Simulation summary

When MgZnW2N4 (Imm2) is calculated with N12 (remark: doubtful: it includes the strain energy of another functional's geometry), the alloy formation enthalpy from the P63/mmc parent compounds MgWN2 and ZnWN2 is -1.645 meV/atom.